Simulation summary

[HSE06] MgO (Fm-3m), B on Mg's site next to Ti on Mg's site, charge 0, spin 3/2, about C1 symmetry, nucleus: B with 3 O at 1.51 to 1.54 Å and 3 Mg at 2.51 to 2.54 Å, part of the defect, 3.03 Å from the atom with the most spin (remark: a state with opposed spins is lower; the ground state is unsure; in a test radical the isotropic part was over 25% off the all-electron value): a_iso(¹¹B) = 223 MHz, dipolar hyperfine coupling T of ¹¹B (A∥ = a_iso + 2T) = 12.3 MHz